Simulation summary

tantalum osmium antimonide (TaOsSb) (F-43m), (1 1 0)-oriented surface, 13.1 Å film
functional: DFT (r2SCAN)
surface energy: 2.13 J/m²

BaPt3Cu2 intermetallic (P6/mmm)
functional: optB88-vdW
density of states within about 0.4 eV of the Fermi level: 0.534 states/eV per atom